First-principles data

formula, case, theory, remark, result
atomic H adsorbed on Ru(0001) precovered with 1.9 chd per nm², "1.59 nm² cell, chd: 1,3-cyclohexadiene", rev-vdW-DF2, -, Bader charge on the adsorbate (net) -0.28 e; work-function difference between the surface with and without the adsorbate -0.05 eV; maximum harmonic vibrational wavenumber of the adsorbate 1108 1/cm
"CO adsorbed on chlorinated monoclinic HfO2(-111), with 2.3 terminal Cl and 6.9 bridging Cl per nm²", "coverage 0.76 per nm², intact", r2SCAN+rVV10, -, "Bader charge on the adsorbate (net, positive for electron loss) 0.00 e; vacuum level shift ΔE_vac due to adsorption -0.04 eV"
atomic H adsorbed on Ir(111) precovered with 7.8 NH per nm², 1.03 nm² cell, rev-vdW-DF2, -, Bader charge on the adsorbate (net) -0.13 e; work-function difference between the surface with and without the adsorbate 0.11 eV; maximum harmonic vibrational wavenumber of the adsorbate 2046 1/cm
adsorbed HCl on fluorinated bixbyite-phase In₂O₃(111) with a bridging F density of 3.4 nm⁻², "coverage 0.56 per nm², intact", r2SCAN+rVV10, "at best metastable, as a reacted form is lower in r2SCAN+rVV10", "Bader charge on the adsorbate (net, positive for electron loss) 0.04 e; vacuum level shift ΔE_vac due to adsorption -0.21 eV"
hydroxylated α-Al₂O₃(0001) (15.3 bridging OH per nm²) with adsorbed SiCl₃, "coverage 0.73 per nm², intact", r2SCAN+rVV10, a bond of the surface opens, "Bader charge on the adsorbate (net, positive for electron loss) 0.03 e; vacuum level shift ΔE_vac due to adsorption 1.36 eV; adsorbate magnetic moment, Hirshfeld spin analysis, magnitude 0.91 Bohr magnetons"
"N(CH₃)₂(ads) on HfSi(210) (Si-term., b < c < a)", -, rev-vdW-DF2, -, "Bader charge on the adsorbate (net) -0.49 e; ΔWF on adsorption, 1.07 nm² per adsorbate -0.21 eV; maximum harmonic vibrational wavenumber of the adsorbate 2992 1/cm"
CHCCC adsorbed on Al-terminated θ-CuAl2(001), -, rev-vdW-DF2, -, "Bader charge on the adsorbate (net) -3.44 e; ΔWF on adsorption, 1.46 nm² per adsorbate 0.16 eV; maximum harmonic vibrational wavenumber of the adsorbate 2956 1/cm"
Ti(CH3)(NH3)Cl3 adsorbed on N/Ti-terminated TiN(100), -, rev-vdW-DF2, -, "Bader charge on the adsorbate (net) -0.80 e; ΔWF on adsorption, 1.07 nm² per adsorbate -0.02 eV; maximum harmonic vibrational wavenumber of the adsorbate 3470 1/cm"
CHCHN adsorbed on NiAl(110) exposing both Al and Ni atoms, -, rev-vdW-DF2, -, "Bader charge on the adsorbate (net) -1.86 e; ΔWF on adsorption, 0.94 nm² per adsorbate -0.39 eV; maximum harmonic vibrational wavenumber of the adsorbate 3002 1/cm"
SiHMe3 adsorbed on bare Ti(0001), "coverage 0.84 per nm², intact", r2SCAN+rVV10, "the slab's magnetism is unchecked; the slab's magnetism is probably much exaggerated; at best metastable, as a reacted form is lower in r2SCAN+rVV10; some Bader basins are ill defined", "Bader charge on the adsorbate (net, positive for electron loss) -0.32 e"
"Rh(CH₂CCH₂)(CO)₂ on Si-terminated RhSi(011) in the MnP structure, indexed with b < a < c", -, rev-vdW-DF2, -, "Bader charge on the adsorbate (net) -1.54 e; ΔWF on adsorption, 1.58 nm² per adsorbate 0.15 eV; maximum harmonic vibrational wavenumber of the adsorbate 3003 1/cm"
MoF₆ on B/Mo(110) at an B precoverage of 23.2 atoms/nm², 1.12 nm² cell, rev-vdW-DF2, -, Bader charge on the adsorbate (net) -0.25 e; work-function difference between the surface with and without the adsorbate 0.52 eV; maximum harmonic vibrational wavenumber of the adsorbate 704 1/cm